Relaxed structures from a DFT study of one Nb atom on free-standing monolayer 1T-PtS2 with two S vacancies, one in each face and as close as they can be

They can include metastable forms and reference structures, such as a clean host or a free molecule. Learned potentials proposed many of the starting structures, and made any amorphous part.

A slab (NbPt16S30, net moment 3 μB), relaxed in r2SCAN+rVV10:
47
Lattice="14.0943 0 0 -7.0471 12.206 0 0 0 16" pbc="T T F"
S 11.376 2.498 6.605
S 1.003 2.618 6.634
S 4.667 2.682 6.648
S 7.933 8.556 6.68
S 7.99 2.535 6.812
S -0.854 5.575 6.792
S 2.673 5.617 6.766
S 6.229 5.642 6.775
S 9.791 5.579 6.819
S -2.665 8.682 6.767
S 0.861 8.659 6.764
S 4.42 8.695 6.802
S -0.895 11.724 6.793
S 2.657 11.694 6.801
S -4.554 11.788 6.787
Pt 12.715 0.522 7.024
Pt 2.705 1.617 7.934
Pt 6.205 1.55 8.043
Pt -2.583 4.516 8.041
Pt 0.934 4.596 8.026
Pt 4.477 4.625 8.002
Pt 7.983 4.603 8.022
Pt -0.899 7.642 8.013
Pt 2.646 7.642 8.011
Pt -4.415 7.672 8.012
Pt 6.195 7.678 8.032
Pt -2.726 10.736 7.989
Pt 0.862 10.685 8.032
Pt 7.712 10.931 8.041
Pt 9.719 1.529 8.053
Pt 4.393 10.657 8.12
Nb 0.23 1.433 8.529
S 11.569 0.518 9.249
S 4.359 0.574 9.219
S -0.94 9.689 9.241
S -4.548 9.769 9.175
S 7.951 0.497 9.318
S 9.738 3.549 9.284
S 2.723 3.602 9.263
S 6.217 3.605 9.262
S -2.635 6.592 9.263
S 0.881 6.62 9.258
S 7.948 6.645 9.263
S 4.415 6.658 9.282
S 2.592 9.636 9.286
S 6.17 9.724 9.284
S -0.749 3.515 9.395

A slab (NbPt16S30, net moment 3 μB), relaxed in r2SCAN+rVV10:
47
Lattice="14.0943 0 0 -7.0471 12.206 0 0 0 16" pbc="T T F"
S 11.183 2.741 6.54
Pt 6.169 11.868 6.738
S 0.86 2.53 6.926
S 4.465 2.613 6.913
S 7.906 2.585 6.916
S -0.871 5.646 6.867
S 2.656 5.617 6.917
S 6.156 5.647 6.934
S 9.668 5.657 6.895
S -2.644 8.687 6.898
S 0.885 8.691 6.91
S 4.438 8.694 6.919
S 7.92 8.683 6.94
S -4.433 11.738 6.921
S -0.878 11.744 6.914
S 2.672 11.72 6.901
Nb 12.804 1.799 7.909
Pt 2.612 1.504 8.134
Pt 9.715 1.578 8.112
Pt -2.646 4.614 8.09
Pt -0.874 7.665 8.144
Pt 2.657 7.668 8.147
Pt -2.645 10.72 8.146
Pt 6.159 1.56 8.185
Pt 0.881 4.605 8.151
Pt 4.389 4.599 8.191
Pt 7.918 4.625 8.165
Pt -4.406 7.681 8.163
Pt 6.18 7.703 8.197
Pt 0.895 10.719 8.155
Pt 4.405 10.712 8.193
Pt -6.119 10.772 8.183
S 4.363 0.543 9.39
S 7.984 0.562 9.384
S 2.614 3.539 9.406
S 6.17 3.601 9.432
S 9.708 3.601 9.376
S -2.631 6.608 9.368
S 0.886 6.65 9.391
S 4.403 6.659 9.417
S 7.936 6.655 9.426
S -4.389 9.718 9.407
S -0.87 9.692 9.404
S 2.62 9.674 9.426
S 6.196 9.774 9.419
S 11.461 0.537 9.46
S -0.888 3.667 9.454

A slab (NbPt16S30, net moment 3 μB), relaxed in r2SCAN+rVV10:
47
Lattice="14.0943 0 0 -7.0471 12.206 0 0 0 16" pbc="T T F"
Pt 6.113 11.948 6.471
S -4.276 11.696 6.551
S 4.383 2.556 6.722
S 7.921 2.565 6.741
S 6.142 5.519 6.742
S -0.818 11.688 6.734
S 0.754 2.439 6.823
S -0.882 5.556 6.84
S 2.614 5.601 6.818
S 9.722 5.588 6.837
S -2.613 8.61 6.75
S 0.912 8.651 6.816
S 2.671 11.705 6.839
S 7.856 8.767 6.918
S 11.558 2.422 6.951
S 4.498 8.826 6.984
Pt 2.569 1.412 7.892
Pt -2.6 10.678 7.931
Pt -6.003 10.946 7.899
Pt 6.133 1.531 7.969
Pt 4.377 4.547 8.023
Pt 7.907 4.594 8.026
Pt -0.866 7.616 8.047
Pt -4.41 7.665 8.029
Pt 9.645 1.56 8.074
Pt 0.867 4.529 8.063
Pt 11.464 4.545 8.106
Pt 2.675 7.655 8.069
Pt 6.173 7.659 8.094
Pt 0.901 10.688 8.057
Pt 4.429 10.861 8.197
Nb 13.363 1.187 8.393
S 4.346 0.493 9.165
S 2.616 3.429 9.243
S 6.142 3.544 9.245
S -4.381 9.768 9.19
S 7.858 0.543 9.268
S 9.644 3.583 9.31
S -2.656 6.633 9.279
S 0.91 6.597 9.286
S 4.422 6.591 9.294
S 7.93 6.632 9.29
S -0.884 9.665 9.269
S -0.846 3.528 9.421
S 2.662 9.69 9.354
S 11.217 0.626 9.529
S 6.455 11.068 9.525

A slab (NbPt16S30, net moment 3 μB), relaxed in r2SCAN+rVV10:
47
Lattice="14.0943 0 0 -7.0471 12.206 0 0 0 16" pbc="T T F"
Pt -0.967 2.029 6.383
S 1.247 2.589 6.613
S 10.983 2.676 6.666
S -0.89 5.528 6.96
S 2.681 5.599 7.026
S 0.895 8.62 7.033
S -4.428 11.621 7.012
S 4.429 2.532 7.072
S 7.878 2.514 7.103
S 6.158 5.649 7.12
S 9.665 5.614 7.085
S -2.65 8.606 7.051
S 4.451 8.728 7.146
S -0.884 11.684 7.061
S 2.687 11.666 7.067
S 7.919 8.741 7.176
Pt 0.906 4.482 8.147
Pt 2.59 1.406 8.187
Pt 11.432 4.497 8.207
Pt 6.129 1.496 8.348
Pt 9.649 1.517 8.269
Pt 4.391 4.554 8.321
Pt 7.904 4.583 8.329
Pt -4.403 7.631 8.345
Pt -0.872 7.565 8.251
Pt 2.656 7.614 8.298
Pt -2.656 10.638 8.281
Pt 0.895 10.647 8.293
Nb 13.493 1.008 8.441
Pt 6.188 7.704 8.4
Pt 4.457 10.731 8.396
Pt -6.169 10.908 8.368
S -0.802 3.332 9.406
S 4.296 0.46 9.532
S 2.587 3.454 9.465
S 9.693 3.541 9.518
S -2.597 6.513 9.514
S 0.87 6.489 9.469
S -0.871 9.593 9.53
S 7.943 0.468 9.569
S 11.461 0.541 9.592
S 6.146 3.547 9.587
S 4.401 6.606 9.575
S 7.938 6.613 9.604
S -4.321 9.638 9.617
S 2.581 9.608 9.581
S 6.222 9.816 9.612

A slab (NbPt16S30, net moment 3 μB), relaxed in r2SCAN+rVV10:
47
Lattice="14.0943 0 0 -7.0471 12.206 0 0 0 16" pbc="T T F"
S 0.854 2.464 6.343
S 11.505 2.507 6.425
S 4.43 2.585 6.421
S 7.955 2.574 6.441
S -0.899 5.607 6.359
S 2.673 5.627 6.379
S 9.673 5.628 6.415
S -2.672 8.667 6.367
S 0.884 8.676 6.428
S -4.547 11.73 6.379
S -0.808 11.745 6.38
S 6.157 5.713 6.48
S 4.398 8.757 6.466
S 7.882 8.758 6.477
S 2.828 11.663 6.529
Pt 2.605 1.523 7.55
Pt -0.764 1.328 7.568
Pt -2.629 4.568 7.628
Pt 0.863 4.552 7.573
Pt -0.907 7.644 7.622
Pt -2.673 10.724 7.566
Nb 5.057 10.862 7.578
Pt 9.749 1.535 7.694
Pt 6.169 1.553 7.668
Pt 4.397 4.606 7.678
Pt 7.929 4.62 7.685
Pt 2.595 7.643 7.702
Pt -4.431 7.699 7.653
Pt 0.9 10.692 7.708
Pt -6.28 10.93 7.69
Pt 6.176 7.745 7.768
S 4.351 0.521 8.847
S 2.599 3.529 8.847
S -0.857 3.555 8.845
S 0.851 6.565 8.84
S -0.924 9.718 8.83
S 7.949 0.542 8.919
S 11.565 0.592 8.93
S 6.161 3.585 8.929
S 9.703 3.586 8.901
S -2.662 6.629 8.864
S 7.928 6.658 8.93
S -4.357 9.733 8.888
S 4.383 6.651 8.951
S 2.169 9.406 9.294
S 6.577 9.659 9.317
Pt 4.293 9.949 9.657

A slab (NbPt16S30, net moment 3 μB), relaxed in r2SCAN+rVV10:
47
Lattice="14.0943 0 0 -7.0471 12.206 0 0 0 16" pbc="T T F"
S 4.591 2.626 6.66
S 11.33 2.579 6.693
S 7.92 8.487 6.697
S 0.905 8.634 6.738
S 0.848 2.441 6.813
S 7.958 2.521 6.788
S -0.873 5.567 6.756
S 2.657 5.577 6.779
S 6.184 5.594 6.79
S 9.712 5.583 6.789
S -2.641 8.628 6.757
S 4.46 8.682 6.807
S -4.489 11.682 6.813
S -0.867 11.681 6.776
S 2.724 11.689 6.805
Pt 2.704 1.536 7.986
Pt 6.198 1.514 8.022
Pt 0.882 4.541 8.005
Pt 4.432 4.573 8.024
Pt 7.947 4.563 8.021
Pt 11.461 4.557 8.023
Pt -0.864 7.613 7.99
Pt 2.669 7.628 8.008
Pt 9.699 7.61 8.024
Pt -2.652 10.662 8.004
Pt 0.915 10.665 8.006
Pt 9.7 1.509 8.056
Pt 13.159 1.473 8.103
Pt 6.179 7.609 8.058
Pt 7.877 10.622 8.105
Pt 4.462 10.689 8.111
S 0.891 6.591 9.237
S -0.871 9.645 9.236
Nb 0.928 0.511 9.34
S 4.415 0.493 9.26
S 7.943 0.468 9.296
S 11.453 0.485 9.336
S -0.875 3.545 9.257
S 2.655 3.539 9.262
S 6.187 3.546 9.265
S 9.703 3.55 9.282
S -2.603 6.609 9.281
S 4.398 6.607 9.299
S 7.948 6.59 9.284
S -4.392 9.638 9.258
S 2.643 9.638 9.257
S 6.168 9.639 9.338

A slab (NbPt16S30, net moment 3 μB), relaxed in r2SCAN+rVV10:
47
Lattice="14.0943 0 0 -7.0471 12.206 0 0 0 16" pbc="T T F"
S 7.997 8.392 6.506
Pt 6.41 11.633 6.742
S 11.391 2.595 6.808
S 4.546 2.664 6.791
S -0.851 5.612 6.848
S 9.718 5.601 6.835
S -2.615 8.657 6.81
S 0.913 8.657 6.83
S 4.46 8.703 6.846
S -4.491 11.754 6.832
S 0.882 2.518 6.92
S 7.952 2.558 6.852
S 2.675 5.615 6.864
S 6.18 5.613 6.856
S -0.918 11.719 6.85
S 2.72 11.715 6.871
Nb 8.051 10.235 7.894
Pt 2.615 1.535 8.089
Pt 6.169 1.546 8.1
Pt 9.732 1.54 8.113
Pt -2.613 4.583 8.091
Pt 0.903 4.597 8.105
Pt 4.421 4.597 8.124
Pt 7.951 4.586 8.094
Pt -4.374 7.639 8.062
Pt -0.851 7.653 8.085
Pt 2.687 7.667 8.085
Pt 6.236 7.69 8.071
Pt -2.666 10.692 8.078
Pt 0.897 10.714 8.058
Pt 4.454 10.714 8.141
Pt -0.807 1.551 8.178
S 4.367 0.525 9.322
S 7.945 0.513 9.343
S -0.859 3.591 9.345
S 2.658 3.554 9.34
S 9.714 3.575 9.344
S -2.631 6.648 9.327
S 7.962 6.632 9.328
S 0.916 6.657 9.342
S 4.457 6.666 9.339
S -0.872 9.709 9.303
S 2.634 9.697 9.338
S 11.529 0.535 9.365
S 6.198 3.571 9.351
S 6.202 9.727 9.433
S -4.314 9.601 9.494

A slab (NbPt16S30, net moment 3 μB), relaxed in r2SCAN+rVV10:
47
Lattice="14.0943 0 0 -7.0471 12.206 0 0 0 16" pbc="T T F"
S 0.905 2.53 6.728
S 11.36 2.584 6.673
S -0.879 5.606 6.717
S 2.663 5.591 6.721
S 9.667 5.587 6.709
S -2.637 8.649 6.715
S 7.915 8.556 6.671
S 0.884 8.653 6.729
S -4.405 11.736 6.72
S -0.877 11.725 6.719
S 7.928 2.547 6.757
S 4.424 2.56 6.762
S 6.165 5.601 6.757
S 4.42 8.676 6.753
S 2.672 11.704 6.753
Nb 6.213 11.739 6.796
Pt 2.643 1.529 7.941
Pt 6.156 1.532 8.004
Pt 9.706 1.536 8
Pt -0.817 1.585 7.989
Pt -2.645 4.592 7.963
Pt 0.883 4.592 7.964
Pt 4.399 4.573 8.005
Pt 7.927 4.582 7.998
Pt -4.397 7.628 7.962
Pt -0.879 7.636 7.977
Pt 2.64 7.632 7.979
Pt 6.179 7.647 7.999
Pt -6.091 10.711 7.968
Pt -2.634 10.684 7.96
Pt 0.878 10.685 7.979
Pt 4.392 10.679 8.045
S 4.367 0.499 9.23
S 7.933 0.51 9.238
S 11.514 0.538 9.238
S 2.612 3.539 9.233
S 9.701 3.573 9.231
S -2.645 6.617 9.21
S 0.884 6.612 9.213
S 4.404 6.624 9.238
S 7.94 6.624 9.231
S -0.884 9.675 9.212
S 6.221 9.714 9.232
S 6.166 3.565 9.265
S -0.88 3.711 9.299
S -4.282 9.601 9.294
S 2.503 9.588 9.329
